A Nb-for-Au substitution in A15 Ta₃Au (25% Nb substitution) was studied in BEEF-vdW, where its electronic DOS in a window of about ±0.4 eV centered on the Fermi energy equals 0.886 states/eV per atom.
monoclinic Pb₂CdSeTe₂(110) surface in C2/m (d_slab = 8.3 Å) was studied in TM, where its calculated bandgap energy equals 1.34 eV.
rhombohedral RbLaSe₂(112̄0) surface in R3̄m (d_slab = 17.6 Å) was studied in r2SCAN+D3(BJ), where its γ_surf equals 0.71 J m-2.
Within MACE-MPA-0 (machine-learned potential), a Hg-for-Ga substitution (site 6 of 6) in rhombohedral In₂Ga₆P₇As in R3m (substitution level 1/18) is found to have a ΔE_sub of 1.08 eV.
monoclinic SnSeO₅ in C2/c was studied in DFT-PBEsol, where its average volume per atom equals 14.4 Å³ per atom.
Within r2SCAN+SOC, a neutral Si vacancy (site 3 of 3) in monoclinic TiRu₆Si₅ in C2/m (36-site supercell) is found to have an electronic DOS in a window of about ±0.4 eV centered on the Fermi energy of 0.211 states/eV per atom.
Within r2SCAN+rVV10, tetragonal SrMgPdGe₂ in I4̄m2 is found to have an electronic DOS in a window of about ±0.2 eV centered on the Fermi energy of 0.308 states/eV per atom.
Within TPSS, a Sc-for-Ca substitution in cubic CaLaCd₂ in Fm3̄m (25% Sc substitution) is found to have an electronic DOS in a window of about ±0.4 eV centered on the Fermi energy of 0.803 states/eV per atom.